Simulation summary

At the LC-ωPBE level, BaCaOSe in P6$_3$mc shows a bulk elastic modulus of 48 GPa. According to PET-OMat-S+D3(BJ) (machine-learned potential), lithium hafnium chloride (Li$_2$HfCl$_6$) in R-3 has a bulk elastic modulus of 19 GPa. At the MACE-MPA-0 (machine-learned potential) level, FeOPdTe in P4/nmm (remark: doubtful: this method may have relaxed the cell to another structure than the given one) shows a bulk elastic modulus of 91 GPa. According to SevenNet-l3i5 (machine-learned potential), Al$_3$O$_6$Sc in P-6m2 has a bulk elastic modulus of 201 GPa.